Simulation summary

When CoRbO$_2$ (space group P6$_3$/mmc) is calculated with AM05, the elastic stiffness c33 is 258.1 GPa, the elastic stiffness c44 is 65.84 GPa, the Poisson's ratio ν$_H$ in the Hill approximation is 0.256, the longitudinal acoustic velocity (polycrystalline average) is 6.290 km s⁻¹, the polycrystalline transverse sound velocity is 3.604 km s⁻¹ and the Debye temperature from elastic constants is 523.8 K.

We ran DFT-r2SCAN on CsCl-type uranium monobismuthide and found that its elastic stiffness c12 is 57.96 GPa, its elastic stiffness c44 is 25.83 GPa, its maximum spin magnetic moment on a single atom is 2.823 μB, its Poisson's ratio ν$_H$ in the Hill approximation is 0.357, its longitudinal acoustic velocity (polycrystalline average) is 2.752 km s⁻¹ and its polycrystalline transverse sound velocity is 1.296 km s⁻¹. Experimentally, UBi (Fm-3m) has an ordered moment of 3 μB (for U, neutron diffraction).